First-principles data

rSCAN gives ordered Cd0.5Zn0.5S [P3m1, no. 156] a calculated bandgap energy of 1.8 eV.
HSE06@PBE predicts that Ga4Br7 [R-3m, no. 166] (+1.5% (0001) biaxial strain) has a calculated bandgap energy of 2.8 eV.
As measured, ZnSe (F-43m) has a band gap of 2.6 eV (300 K). HSE06@PBE gives zinc-blende ZnSe [F-43m] a calculated bandgap energy of 2.1 eV.
revPBE+D3(BJ) predicts that InGa3Te2Se2 [P3m1, no. 156] (-4.5% biaxial strain in (0001), no Poisson relaxation) (remark: doubtful: so small a gap may close between the k-points) has a calculated bandgap energy of 0.0 eV.
hybrid DFT (HSE06) gives ordered Sn0.5Ge0.5O2 [P-3m1, no. 164] (+2% biaxial strain in (0001), no Poisson relaxation) a calculated bandgap energy of 2.5 eV.
hybrid DFT (HSE06) gives Ca2HfVO6 [P4/mmm] (on the lattice of Ca2TiVO6) a calculated bandgap energy of 0.0 eV.
PBE+D3(BJ) gives K4SrSe2F2 [P4/mmm, no. 123] a calculated bandgap energy of 1.2 eV.
GW (G₀W₀@PBE) gives ordered Ga0.5Al0.5As [P3m1, no. 156] a calculated bandgap energy of 1.1 eV.
PBE0@PBE predicts that M'-lutetium tantalate [P2/c, no. 13] has a calculated bandgap energy of 6.7 eV.
HSE06@PBE gives calcium carbide-III [C2/m, no. 12] a calculated bandgap energy of 3.6 eV.
DFT (LDA) gives ordered Hf0.75Ti0.25O2 [P-4m2, no. 115] a calculated bandgap energy of 2.3 eV.
DFT-PBE gives LaY2LuO6 [P3m1, no. 156] ([0001] axis strained by +4.5%, remaining dimensions unchanged) a calculated bandgap energy of 3.9 eV.
GW (G₀W₀@PBE) gives alpha-lithium aluminate [R-3m, no. 166] ([1-100] axis strained by +2.4%, remaining dimensions unchanged) a calculated bandgap energy of 8.4 eV.
optB88-vdW predicts that Ga5AlP6 [Cm, no. 8] (+2% (001) biaxial strain) has a calculated bandgap energy of 1.3 eV.
PW91 predicts that an ultrathin sheet of germanium selenide (-1% equibiaxial in-plane strain) has a calculated bandgap energy of 1.2 eV.
DFT (r2SCAN) gives eta-Cu2In (P = 2.5 GPa) a calculated bandgap energy of 0.0 eV.